First-principles data

[LDA] trigonal Mn2Ga2Si (space group P-3m1), under biaxial strain of -3% in the (0001) plane, other dimensions fixed: net magnetic moment μ = 0.5 Bohr magnetons per atom